Formula  Space group  Case  Theory  E_surf [J/m^2]
BaMg2I6  P-31m  (10-11) surface  r²SCAN+rVV10  0.13
K₃Bi₄Te₈  R-3m, no. 166  (01-12) slab  r2SCAN meta-GGA  0.17
LaIr₂Al₂  P4/nmm, no. 129  (001) slab  DFT (PBE)  1.41
Ni₃As  Pm-3m, no. 221  (111) slab, spin-restricted  DFT (PBE)  1.14